Simulation summary

DFT-r2SCAN gives an orthorhombic ScPtSi2(112) slab (space group #62) a work function of 4.31 eV. DFT-r2SCAN predicts that a monoclinic Sc5NbN6(10-1) slab (space group #12) has a work function of 2.26 eV. DFT-r2SCAN gives the (111) surface of ZrCuGe2 (space group P4/nmm) a work function of 4.39 eV. DFT-r2SCAN predicts that an orthorhombic Ir3Zn5(100) slab (space group #65) has a work function of 4.14 eV.